Calculations on Ni2Pd2Bi3Sb (space group No. 187) with r²SCAN yield a magnetization M of 0.0 Bohr magnetons per atom. Calculations on half-Heusler MgPtSb (space group No. 216) with r²SCAN yield an average volume per atom of 21 Å3/atom. Calculations on the (0001) facet of ScZnAsO (space group No. 166) with r2SCAN+rVV10 yield an ionization potential (semilocal DFT) of 3.32 eV and an electron affinity Eea calculated with a semilocal XC functional of 2.89 eV. With GGA-PBE, we obtain for NaLiSe (space group No. 194) an average volume per atom of 21 Å3/atom.